the perovskite modification of GdScO3 ((111) epitaxial film at a biaxial misfit strain of -2%, P21/c phase, pseudocubic axes chosen so that a ≤ b ≤ c) was studied in PBEsol on r2SCAN+rVV10 geometries (remark: not checked against measurements), where its mean Born dynamical charge of gadolinium in the a direction equals 3.53 e, its mean Born effective charge Z*bb of Gd equals 4.05 e, its average dynamical effective charge of gadolinium in the c direction equals 4.05 e, its mean Born dynamical charge of scandium in the a direction equals 3.96 e, its mean Born effective charge Z*bb of Sc equals 4.09 e and its average dynamical effective charge of scandium in the c direction equals 4.09 e.